Compound & Symmetry & System & Theory & Remark & Result \\
\hline
Ru3Pt2Ag & Cm & (010) surface, 8.1 Å film & DFT (PBEsol) & - & surface energy σ 2.52 J m-2 \\
Hf$_3$Rh$_2$PdAl$_3$ & No. 157 & neutral hafnium on the aluminum site (Hf$_{\mathrm{Al}}$), pure-element reservoirs, 27-atom supercell & HSE06 hybrid DFT & doubtful: it includes the strain energy of another functional's geometry & formation energy 1.59 eV \\
ScInGaN$_3$ & No. 164 & titanium incorporated on the scandium sublattice (Ti$_{\mathrm{Sc}}$), 1 of 8 replaced & MGGAC & - & net spin magnetic moment per cell 1.017 μ_B; largest on-site spin moment 0.666 μ_B \\
TiVGe (001) surface & No. 129 & 14.0 Å thin film & r2SCAN meta-GGA & - & electronic DOS in a window of about ±0.2 eV centered on the Fermi energy 0.727 states/eV per atom; spin polarization near E$_F$ 33.50 %; largest on-site spin moment 0.860 μ_B \\
Sc4AgIn2Ga & R-3m & - & DFT (PBEsol) & - & bulk modulus B 81 GPa \\
Mg$_3$PdCu (100) surface & No. 63 & 4.5 Å thin film & HSE06 hybrid DFT & - & theoretical band gap 0.00 eV \\
KLiMgO2 & C2/m & - & DFT (PBEsol) & - & theoretical smallest valence-to-conduction band gap at the same k-point 3.571 eV \\
C15 ZrMo$_2$ & No. 227 & neutral zirconium on the molybdenum site (Zr$_{\mathrm{Mo}}$), 24-atom supercell & r2SCAN meta-GGA & - & optical reflectivity at a wavelength of 589 nm 64.72 %; refractive index at 589 nm 4.084; extinction coefficient at 589 nm 4.523; refractive index at 193 nm 1.179; extinction coefficient at 193 nm 2.947 \\
YAgOSe & No. 166 & - & HSE06 hybrid DFT & - & ΔH$_f$ -2.05 eV/atom \\
La$_5$As$_4$Bi (11-20) surface & No. 166 & 4.4 Å thin film & HSE06 hybrid DFT & - & VBM depth below vacuum 3.94 eV \\
B2 SmRh (110) surface & - & 9.7 Å thin film & DFT (PBEsol) & - & net magnetic moment μ 2.75 Bohr magnetons per atom \\
Zr$_2$TiNb$_3$N$_6$ & No. 156 & - & r2SCAN+rVV10 & - & electronic DOS in a window of about ±0.4 eV centered on the Fermi energy 0.340 states/eV per atom \\
Hf$_5$AlPb$_2$ (101) surface & No. 140 & 4.9 Å thin film & HSE03 & doubtful: it includes the strain energy of another functional's geometry & surface energy σ 1.47 J m-2 \\
Ca2AgN & Cmcm & (001) surface, 4.9 Å film & r2SCAN+D3(BJ) & - & surface energy σ 0.84 J m-2 \\
ordered In$_{0.25}$Ga$_{0.75}$Sb & No. 6 & silicon incorporated on the gallium sublattice (Si$_{\mathrm{Ga}}$) (site 2 of 3), 1 of 12 replaced & r2SCAN meta-GGA & - & a 7.220 Å; lattice parameter b 4.412 Å; unit-cell parameter c 7.674 Å; doped-site bond distance d$_{avg}$, averaged over the 4 nearest neighbours 2.657 Å; change in average atomic volume 0.569 % \\
Al$_3$GaSb$_2$As$_2$ & No. 38 & - & DFT-LDA & - & average volume per atom 26.8 A^3/atom \\
Mg$_3$Au$_{12}$In & No. 123 & cadmium incorporated on the gold sublattice (Cd$_{\mathrm{Au}}$) (site 4 of 5), 1 of 24 replaced & optB88-vdW & doubtful: it includes the strain energy of another functional's geometry & substitution energy 0.08 eV \\
NaIO$_3$ & No. 62 & - & DFT-LDA & - & theoretical smallest valence-to-conduction band gap at the same k-point 3.906 eV \\
D019 Fe3Ge & P63/mmc & - & PBEsol+DMFT & - & largest screened d-shell local moment in the paramagnetic phase 1.321 μ_B; largest equal-time local magnetic moment of any d shell 2.113 μ_B; quasiparticle mass renormalisation 3.309 \\
MoRhP & Pnma & - & HISS & - & electronic DOS in a window of about ±0.4 eV centered on the Fermi energy 0.214 states/eV per atom \\
Sc$_3$AlO$_6$ & No. 36 & nitrogen incorporated on the oxygen sublattice (N$_{\mathrm{O}}$) (site 2 of 4), 1 of 24 replaced & DFT (PBEsol) & - & a 8.263 Å; lattice parameter b 10.33 Å; unit-cell parameter c 5.061 Å; average distance from the dopant site to its nearest neighbor 1.862 Å; change in average atomic volume 0.619 % \\
Mg$_3$La$_2$Pd$_2$ & No. 12 & - & mBEEF & - & theoretical band gap 0.00 eV \\
MoPd$_5$ (010) surface & No. 65 & 11.6 Å thin film & HSE06 hybrid DFT & doubtful: it includes the strain energy of another functional's geometry & surface energy σ 1.31 J m-2 \\
MgGa4O7 & C2/c & Zn substituting for Mg, 1 in 4 & HSE06 hybrid DFT & - & theoretical largest spacing between adjacent energy levels near the Fermi level 4.438 eV; theoretical E$_{LUMO}$ − E$_{HOMO}$ 4.438 eV \\
In$_6$AlP$_4$As$_3$ & No. 8 & neutral arsenic on the phosphorus site (As$_{\mathrm{P}}$) (site 4 of 4), pure-element reservoirs, 42-atom supercell & r2SCAN meta-GGA & - & formation energy 0.06 eV \\
Fe2B2O5 & P-1 & - & HSE06 hybrid DFT & - & largest on-site spin moment 3.575 μ_B \\
CoRu3Cu3 & Imm2 & - & r2SCAN meta-GGA & - & net magnetic moment μ 0.51 Bohr magnetons per atom \\
LaYPS & R3m & - & DFT (PBEsol) & - & average volume per atom 23.3 A^3/atom \\
CdI2-type SiS$_2$ & - & tellurium incorporated on the sulfur sublattice (Te$_{\mathrm{S}}$), 1 of 48 replaced & DFT-LDA & - & theoretical largest spacing between adjacent energy levels near the Fermi level 0.889 eV; theoretical E$_{LUMO}$ − E$_{HOMO}$ 0.889 eV \\
CuHgO2 & C2/m & - & DFT (PBEsol) & - & average volume per atom 13.7 A^3/atom \\
RbKFe2Se4 & C2 & Sb substituting for Se (5-fold site), 1 in 16 & r2SCAN meta-GGA & - & substitution energy 2.24 eV \\
HgZn$_4$STe$_4$ & No. 44 & - & SOGGA & - & directional harmonic mean hole mass ⟨1/m$_h$*⟩⁻¹ 0.137 m₀ \\